Simulation summary

ordered BaSrTiTe3.5Se0.5 [P1] by PBEsol (remark: doubtful: the cell and its end members may not have kept one structure) → ΔE_mix vs. P21/m BaSrTiSe4 and P21/m BaSrTiTe4 -2.409 meV per atom